Simulation summary

fluorinated monoclinic HfO2(001) at 7.6 bridging F per square nanometre, following adsorption of 7.6 HF per square nanometre, 1.05 nm² cell by r2SCAN+rVV10 (remark: a rebuilt layer, which a real surface needn't reach; from a provisional projection; the starting surface has a lower form) -> mean F-Hf ICOHP for added fluorine bonded to 1 Hf -5.76 eV, mean F-Hf bond order (ICOBI) for added F bonded to 1 Hf 0.63